Zr3Ti3In2C2 [P-4m2] (+2.25% biaxial strain in the (001) plane) was studied in DFT (PBE), where its mean density of states in a window of roughly ±0.2 eV centred on EF equals 0.735 states/eV per atom, its strain energy Es equals 14.22 meV atom⁻¹ and its average in-plane stress (σxx + σyy)/2 (tensile > 0) equals 6.169 GPa.

Within DFT (PBEsol), HfMoN2 [P-6m2] (on the lattice of HfZrN2) is found to have a mean density of states in a window of roughly ±0.2 eV centred on EF of 0.680 states/eV per atom.

Ag3Au [Pmmn, orthorhombic] (+2.4% axial strain along [010] at fixed cross-section) was studied in revPBE+D3(BJ), where its mean density of states in a window of roughly ±0.2 eV centred on EF equals 0.236 states/eV per atom.

W2Ni [Fm-3m, cubic] (constrained to the NiCu2 lattice) was studied in DFT (PBEsol), where its mean density of states in a window of roughly ±0.2 eV centred on EF equals 1.003 states/eV per atom, its mean Fermi velocity ⟨vF⟩ equals 4.562 10⁵ m/s, its elastic constant C11 equals 578.1 GPa, its elastic constant C12 equals 460.3 GPa, its elastic constant C44 equals -72.79 GPa and its maximum local spin moment equals 0.000 μB.

NbTaP2 [P-6m2, hexagonal] was studied in WC (remark: doubtful), where its mean density of states in a window of roughly ±0.2 eV centred on EF equals 0.667 states/eV per atom.

CdI2-type platinum diselenide (+2.4% strain applied along the [1-100] axis) was studied in r2SCAN+D3(BJ)-ATM (remark: doubtful: it relaxed to a cell whose proportions differ from the given one's by over 8%), where its mean density of states in a window of roughly ±0.2 eV centred on EF equals 0.116 states/eV per atom, its strain energy Es equals 4.827 meV atom⁻¹ and its uniaxial stress (tension positive) equals 2.981 GPa.

Within DFT (PBE), PbSi3CGe3 [Pmm2, orthorhombic] is found to have a mean density of states in a window of roughly ±0.2 eV centred on EF of 0.013 states/eV per atom.

NiCoFe2 [P2/m, monoclinic] was studied in RPBE, where its mean density of states in a window of roughly ±0.2 eV centred on EF equals 0.876 states/eV per atom, its mean Fermi velocity ⟨vF⟩ equals 2.876 10⁵ m/s, its spin polarization around the Fermi energy equals -58.40 % and its maximum local spin moment equals 2.534 μB.

ErS [Fm-3m] was studied in WC (remark: not the ground state), where its mean density of states in a window of roughly ±0.2 eV centred on EF equals 7.504 states/eV per atom, its mean Fermi velocity ⟨vF⟩ equals 0.313 10⁵ m/s, its spin polarization around the Fermi energy equals -97.54 % and its maximum local spin moment equals 2.304 μB.

A sheet of WHfS4 was studied in r2SCAN meta-GGA, where its mean density of states in a window of roughly ±0.2 eV centred on EF equals 0.469 states/eV per atom.

Within WC, PbCdO3 [R32, rhombohedral] (remark: doubtful) is found to have a mean density of states in a window of roughly ±0.2 eV centred on EF of 0.063 states/eV per atom.

rock-salt erbium antimonide (biaxially strained by -2% in the (111) plane) was studied in DFT-LDA, where its mean density of states in a window of roughly ±0.2 eV centred on EF equals 8.387 states/eV per atom, its mean Fermi velocity ⟨vF⟩ equals 0.428 10⁵ m/s, its spin polarization around the Fermi energy equals -94.49 % and its maximum local spin moment equals 2.518 μB. Experimentally, unstrained ErSb (Fm-3m) has an ordered moment of 7 μB (for Er).

Rb4PCl [P-6m2] was studied in DFT-LDA, where its mean density of states in a window of roughly ±0.2 eV centred on EF equals 0.063 states/eV per atom.

Within r2SCAN meta-GGA, α-TiO [C2/m] is found to have a mean density of states in a window of roughly ±0.2 eV centred on EF of 0.345 states/eV per atom.

Within rev-vdW-DF2, Ge2InSbTe5 [P3m1, trigonal] (+1.5% strain applied along the [1-100] axis) (remark: doubtful) is found to have a mean density of states in a window of roughly ±0.2 eV centred on EF of 0.255 states/eV per atom.

InAg [P4/mmm, tetragonal] was studied in DFT (PBEsol), where its mean density of states in a window of roughly ±0.2 eV centred on EF equals 0.332 states/eV per atom and its mean Fermi velocity ⟨vF⟩ equals 12.41 10⁵ m/s.

ZrSiCSn [Pmn21] was studied in DFT (PBEsol), where its mean density of states in a window of roughly ±0.2 eV centred on EF equals 0.561 states/eV per atom.

NbSiC2 [P3m1, trigonal] was studied in r2SCAN meta-GGA, where its mean density of states in a window of roughly ±0.2 eV centred on EF equals 0.199 states/eV per atom.

Within PBE+D3(BJ), Sn3Ag2Au [Fmm2, orthorhombic] is found to have a mean density of states in a window of roughly ±0.2 eV centred on EF of 0.355 states/eV per atom.

Within BLYP, TiTaSi2 [Cmmm, orthorhombic] (remark: doubtful) is found to have a mean density of states in a window of roughly ±0.2 eV centred on EF of 0.587 states/eV per atom.

MoNbTiSi6 [P2, monoclinic] (biaxially strained by +1.5% in the (001) plane) was studied in DFT (PBEsol), where its mean density of states in a window of roughly ±0.2 eV centred on EF equals 0.338 states/eV per atom, its strain energy Es equals 8.356 meV atom⁻¹ and its average in-plane stress (σxx + σyy)/2 (tensile > 0) equals 6.514 GPa.

Within r2SCAN meta-GGA, PbSiSe3 [R3m, rhombohedral] is found to have a mean density of states in a window of roughly ±0.2 eV centred on EF of 0.194 states/eV per atom.

Within DFT (PBEsol), Hf3CrN4 [C2/m] (on the lattice of Ti3CrN4) is found to have a mean density of states in a window of roughly ±0.2 eV centred on EF of 0.248 states/eV per atom, a spin polarization around the Fermi energy of -48.99 % and a maximum local spin moment of 0.802 μB.

CdGePSb [R3m, rhombohedral] (constrained to the CdGePAs lattice) was studied in DFT (PBEsol) (remark: doubtful), where its mean density of states in a window of roughly ±0.2 eV centred on EF equals 0.512 states/eV per atom.

TiVSi2 [Pmmm, orthorhombic] (constrained to the HfTiSi2 lattice) was studied in DFT (PBEsol), where its mean density of states in a window of roughly ±0.2 eV centred on EF equals 0.908 states/eV per atom and its mean Fermi velocity ⟨vF⟩ equals 3.050 10⁵ m/s.

NiCo2FeB4 [Pm, monoclinic] was studied in DFT (PBEsol) (remark: doubtful), where its mean density of states in a window of roughly ±0.2 eV centred on EF equals 0.244 states/eV per atom.

YP [Fm-3m] was studied in DFT (PBE), where its mean density of states in a window of roughly ±0.2 eV centred on EF equals 0.106 states/eV per atom, its polycrystalline shear modulus in the Voigt-Reuss-Hill approximation equals 59.17 GPa, its Young's modulus E in the Hill approximation equals 144.3 GPa, its elastic constant C11 equals 199.9 GPa, its elastic constant C12 equals 28.81 GPa and its elastic constant C44 equals 46.05 GPa.

Within vdW-DF-C09, SbTaS2Se2 [P-6m2] is found to have a mean density of states in a window of roughly ±0.2 eV centred on EF of 0.607 states/eV per atom.

Within DFT-LDA, AsTaTe4 [Cmmm] is found to have a mean density of states in a window of roughly ±0.2 eV centred on EF of 0.416 states/eV per atom.

Ni2FeO3 [P-3m1, trigonal] (+1.6% equibiaxial strain in (10-10), other strain components zero) was studied in DFT (PBE) (remark: not the ground state), where its mean density of states in a window of roughly ±0.2 eV centred on EF equals 0.748 states/eV per atom, its spin polarization around the Fermi energy equals -67.33 % and its maximum local spin moment equals 3.681 μB.

Within DFT (PBEsol), NiCd2MgO4 [P3m1, trigonal] is found to have a mean density of states in a window of roughly ±0.2 eV centred on EF of 0.228 states/eV per atom, a spin polarization around the Fermi energy of -82.05 % and a maximum local spin moment of 1.438 μB.

4H-silver [P63/mmc, hexagonal] (shear strain of +1.5% between the [0001] and [11-20] directions) was studied in r2SCAN meta-GGA (remark: doubtful: the differences between the cells may be largely numerical noise or rounding), where its mean density of states in a window of roughly ±0.2 eV centred on EF equals 0.265 states/eV per atom.